Calculated properties

Calculations on OsRhAl₂ (#139) with r²SCAN yield a magnetic moment per atom of 0.00 μ_B/atom.